DFT results

r2SCAN+D3(BJ)-ATM gives rock-salt NaCl (space group Fm-3m, cubic) an average ε<sub>∞</sub> of 2.437, a directionally averaged long-wavelength refractive index of 1.561 and a birefringence (n<sub>e</sub> − n<sub>o</sub>) of 0.000. Measurements on it find an electronic permittivity of 2.25 (NaCl structure, square of refractive index) and a refractive index of 1.53 (yellow light).